{"compound": "unsupported 6-cation-layer slab model of the rutile (P42/mnm) SnO2 (100) surface", "system": "(2×1) surface cell of 30 Å², 1 NH3 adsorbed per side", "method": "r2SCAN+rVV10", "remark": "not checked against measurements", "mean cation Bader charge in cation layer 1 (counted from the surface, mean of both faces) [e]": 2.48, "mean cation Bader charge in cation layer 2 (counted from the surface, mean of both faces) [e]": 2.59, "mean cation Bader charge in cation layer 3 (counted from the surface, mean of both faces) [e]": 2.60}
{"compound": "loss of one H atom from adsorbed CHNHC to the Ni(111) surface, leaving CNHC* and H*", "method": "rev-vdW-DF2", "C-H distance in the transition state (breaking bond) [Å]": 1.74, "magnitude of the transition state's imaginary frequency (rigid slab) [cm-1]": 769, "net Bader charge on the adsorbate in the transition state [e]": -0.72, "zero-point correction to the forward barrier [eV]": -0.15}
{"compound": "Gd–Ce co-doped polar o-phase HfO2 (Pca2_1) with Gd on 6.25% and Ce on 3.12% of cation sites, compensated by vacancies on 1.56% of O sites", "system": "zero stress, single Hf29Gd2CeO63 SQS cell, homogeneous polarization switching with polar and spacer layers interchanged", "method": "r2SCAN+rVV10", "remark": "not checked against measurements; another path to the same state is lower", "switching barrier [meV per formula unit]": 89.5}
{"compound": "amorphous Al2O3 film surface with an areal OH density of 7.2/nm²", "system": "reaction PhCOOH → C7H5O2* + H* (by O-H scission; PhCOOH = benzoic acid), 1.11 nm² surface unit cell", "method": "optB88-vdW//r2SCAN+rVV10", "remark": "not checked against measurements; one patch of a glass that a learned potential made; other bonds change too; the slab has a lower form", "reaction energy (from the separated reactants to the adsorbed products, with the surface annealed) [eV]": -1.78}
{"compound": "reaction dmap* → CH3N(CH3)CH2C(CH3)O* + H* on Ni-terminated δ-Ni2Si(100) (axes b < a < c)", "system": "dmap: 1-dimethylamino-2-propoxide", "method": "rev-vdW-DF2", "remark": "not checked against measurements", "reaction energy (each species adsorbed separately) [eV]": 0.53}
{"compound": "amorphous InGaZnO4", "system": "H atom (neighbours Ga at 1.63 Å (which has 3 O), In at 2.13 Å (5 O); nearest O at 2.70 and 2.80 Å) at an O vacancy holding one H (charge +1; as H on metal; the missing O was bonded to 2 In, 1 Ga and 1 Zn; nearest metals Ga at 1.7 Å, In at 2.4 Å, Zn at 2.6 Å, In at 2.8 Å and Zn at 3.2 Å)", "method": "DFT (r2SCAN)", "remark": "such values missed their lab check, which had only other elements; a learned potential made the glass", "quadrupole coupling C_Q of ²H [MHz]": 0.071, "field-gradient asymmetry η": 0.11}
{"compound": "tetragonal (P42/nmc) HfO2 with Si on 6.25% of the cation sites", "system": "clamped to the polar phase's (001) plane at +3% biaxial strain, in its own lowest orientation, one quasi-random Hf30Si2O64 cell", "method": "DFT (r2SCAN)", "remark": "the same calculation in r2SCAN+rVV10 missed its lab check; the tetragonal cell is distorted, and is tetragonal only on average", "energy relative to the monoclinic film [meV per formula unit]": 57.4}
{"compound": "clean tungsten (110) surface", "system": "reaction Hf(NMe2)4 → C8H23HfN4* + H* (by C-H scission; Hf(NMe2)4 = tetrakis(dimethylamido)hafnium) at a full inhibitor layer of N,N-dimethylaniline (bound by PhNMe2 → C8H10N* + ½ H2; 2.0 per nm²), 10 Pa gas pressure, 1.48 nm² cell", "method": "transition-state theory on r2SCAN+rVV10", "remark": "not checked against measurements; assumes that the H is carried off; with estimated vibrations", "log10 of the net rate per site in s⁻¹, ignoring competing reactions (150 °C)": -10.9, "log10 of the net rate per site in s⁻¹, ignoring competing reactions (250 °C)": -10.1, "log10 of the net rate per site in s⁻¹, ignoring competing reactions (350 °C)": -9.5}